Calculated properties

Formula & Space group & Method & Result & expt. \\
\hline
HgUO4 & R-3m & r²SCAN+D4 & ρ 10.73 g/cm³; energy relative to competing phases 30 meV/atom & - \\
Pt2GaAl2 & P-3m1 & PBE & ρ 10.34 g/cm³; energy relative to competing phases 23 meV/atom; atomisation energy per atom 4.96 eV per atom; total DOS at the Fermi energy 0.18 per eV per atom & - \\
AlSiTe3 & P-31m & r²SCAN+rVV10 & ρ 4.99 g/cm³; energy relative to competing phases -26 meV/atom; atomisation energy per atom 3.54 eV per atom & - \\
TlAgSe & P4/nmm & r²SCAN+rVV10 & ρ 8.67 g/cm³; energy relative to competing phases 5 meV/atom; atomisation energy per atom 3.04 eV per atom & TlAgSe (TiNiSi type, Pnma): density = 8.93 g/cm³ (X-ray diffraction) \\
1T-NiTe2 & P-3m1 & r²SCAN+rVV10 & ρ 7.68 g/cm³; atomisation energy per atom 3.55 eV per atom; total DOS at the Fermi energy 0.52 per eV per atom & density = 7.575 g/cm³ (hexagonal, 300 K) \\
neodymium tetraboride & P4/mbm & r²SCAN+rVV10 & ρ 5.79 g/cm³; energy relative to competing phases -79 meV/atom; total DOS at the Fermi energy 0.09 per eV per atom & density = 5.83 g/cm³ (tetragonal, theoretical density from lattice) \\
tricalcium uranate & P21/c & r²SCAN & ρ 5.34 g/cm³; energy relative to competing phases 25 meV/atom; atomisation energy per atom 6.27 eV per atom & - \\
PtGaAl & F-43m & r²SCAN & ρ 9.37 g/cm³; energy relative to competing phases 7 meV/atom; atomisation energy per atom 4.84 eV per atom; total DOS at the Fermi energy 0.36 per eV per atom & - \\
scheelite-type lutetium arsenate & - & r²SCAN & ρ 7.76 g/cm³; energy relative to competing phases 8 meV/atom; atomisation energy per atom 5.67 eV per atom & - \\
Na5Bi4 & Immm & r²SCAN+rVV10 & ρ 6.33 g/cm³; energy relative to competing phases 22 meV/atom; atomisation energy per atom 2.15 eV per atom; total DOS at the Fermi energy 0.27 per eV per atom & - \\
La2Ru4BP3 & P4mm & r²SCAN & ρ 7.59 g/cm³; energy relative to competing phases 4 meV/atom; atomisation energy per atom 5.96 eV per atom; total DOS at the Fermi energy 0.54 per eV per atom & - \\
LiSnBr3 & R3c & r²SCAN & ρ 4.00 g/cm³; energy relative to competing phases 16 meV/atom; atomisation energy per atom 2.95 eV per atom & - \\
CsGeICl2 & Cm & r²SCAN+rVV10 & ρ 3.78 g/cm³; energy relative to competing phases 20 meV/atom; atomisation energy per atom 3.14 eV per atom & - \\
TlPb2Nb3O10 & C2/m & r²SCAN & ρ 7.70 g/cm³; energy relative to competing phases 0 meV/atom; atomisation energy per atom 5.83 eV per atom & - \\
Mg2AuAl3 & Cmcm & r²SCAN & ρ 5.07 g/cm³; energy relative to competing phases 54 meV/atom; atomisation energy per atom 3.16 eV per atom; total DOS at the Fermi energy 0.36 per eV per atom & - \\
RaPdH2 & P4/mbm & r²SCAN & ρ 7.84 g/cm³; energy relative to competing phases 1 meV/atom; atomisation energy per atom 3.07 eV per atom; total DOS at the Fermi energy 0.05 per eV per atom & - \\